DFT results

r2SCAN gives the (110) facet of Mn2FeRh4Sb (I4/mmm) a surface energy γ of 1.6 J m⁻².
r2SCAN+rVV10 gives the (130) facet of CsGaS2-mC16 (C2/c) a surface energy γ of 0.3 J m⁻².
r2SCAN gives the (111) facet of NiZnP (F-43m) (spin-unpolarized) a surface energy γ of 1.0 J m⁻².
r2SCAN gives the (101) facet of Y2Pd (I4/mcm) a surface energy γ of 1.0 J m⁻².
r2SCAN gives the (211) facet of Ir4Zn3Ga (Im-3m) a surface energy γ of 2.3 J m⁻².
r2SCAN+rVV10 predicts that the (10-1) facet of Ba4As2Te (Cc) (remark: may be polar) has a surface energy γ of 0.7 J m⁻².
r2SCAN gives the (102) facet of Sr2Ru3O10 (P1) (remark: may be polar) a surface energy γ of 0.6 J m⁻².
r2SCAN gives the (211) facet of ScNi (Pm-3m) (spin-unpolarized) a surface energy γ of 1.6 J m⁻².